| Crystal | Space group | Method | Result |
|---|---|---|---|
| CaOSnSr$_{2}$ | P4/mmm | r²SCAN+rVV10 | average Bader volume of Sr 19.6 Å3; average Bader volume of Ca 15.5 Å3; average Bader volume of Sn 55.3 Å3; average Bader volume of O 16.6 Å3 |
| CoCuSn$_{4}$Sr$_{2}$ | Amm2 | DFT-r2SCAN | average Bader volume of Sr 20.2 Å3; average Bader volume of Co 18.1 Å3; average Bader volume of Cu 18.9 Å3; average Bader volume of Sn 31.2 Å3 |
| Ir$_{2}$Mg$_{2}$Si | Immm | DFT-r2SCAN | average Bader volume of Mg 5.9 Å3; average Bader volume of Ir 29.8 Å3; average Bader volume of Si 11.4 Å3 |
| Cr$_{3}$MnV$_{6}$ | P2$_{1}$/m | DFT-r2SCAN | average Bader volume of V 11.7 Å3; average Bader volume of Cr 13.9 Å3; average Bader volume of Mn 14.8 Å3 |
| Y4Ir4Ga | C2/m | DFT-r2SCAN | average Bader volume of Y 15.4 Å3; average Bader volume of Ir 27.7 Å3; average Bader volume of Ga 16.4 Å3 |
| MgSn | R-3m | DFT-r2SCAN | average Bader volume of Mg 7.6 Å3; average Bader volume of Sn 40.4 Å3 |
| α-cristobalite GeO2 | P41212 | DFT-r2SCAN | average Bader volume of Ge 7.8 Å3; average Bader volume of O 18.1 Å3 |
| BiBr$_{6}$CaNa | P-31c | r²SCAN+rVV10 | average Bader volume of Na 10.0 Å3; average Bader volume of Ca 13.6 Å3; average Bader volume of Bi 21.8 Å3; average Bader volume of Br 40.8 Å3 |